r2SCAN run on W2S3Se, two-dimensional structure (remark: doubtful) finished: hole conductivity effective mass (directional harmonic mean) = 0.407 m_e